{"compound": "Rb4Hf5O12", "space_group": "R-3, no. 148", "method": "r2SCAN+rVV10", "formation energy [eV/atom]": -3.20}
{"compound": "Lu4Hf2Ta4SiC8", "space_group": "P2/m, no. 10", "method": "r2SCAN", "formation energy [eV/atom]": -0.74}